Within DFT (r2SCAN), PdAu6AgIn2 [P3m1] is found to have a calculated E$_{g}$ of 0.00 eV.